{"compound": "F6 Ge1 Sr1", "space_group": "Fm-3m", "system": "(110) slab, 14.9 Å slab", "method": "HISS", "remark": "doubtful: it includes the strain energy of another functional's geometry", "surface energy [J/m2]": 0.57}
{"compound": "NiAgCu2", "space_group": "R3m", "system": "(11-20) surface, 7.9 Å film", "method": "r2SCAN", "surface energy [J/m2]": 1.43}
{"compound": "RbPS3", "space_group": "Immm", "system": "(110) surface, 21.4 Å film", "method": "PBEsol", "surface energy [J/m2]": 0.07}
{"compound": "Ge1 Hf1 O4", "space_group": "P2_12_12", "system": "(001) slab, 11.0 Å slab", "method": "HSE06", "remark": "doubtful: the cell's symmetry or starting geometry may have kept it from a lower structure", "surface energy [J/m2]": 2.93}
{"compound": "InSn2Se4", "space_group": "I-42d", "system": "(110) surface, 3.5 Å film", "method": "HSE06", "remark": "doubtful: it includes the strain energy of another functional's geometry", "surface energy [J/m2]": 0.38}
{"compound": "Cs1 S2 Sc1", "space_group": "R3m", "system": "(11-20) slab, 17.2 Å slab", "method": "HSE06", "surface energy [J/m2]": 0.34}
{"compound": "Ga2 In3 P5", "space_group": "Imm2", "system": "(100) slab, 8.0 Å slab", "method": "HSE06", "surface energy [J/m2]": 0.70}
{"compound": "Al1 Ba1 Cu1 Si2", "space_group": "I-4m2", "system": "(100) slab, 4.3 Å slab", "method": "PBEsol", "surface energy [J/m2]": 0.91}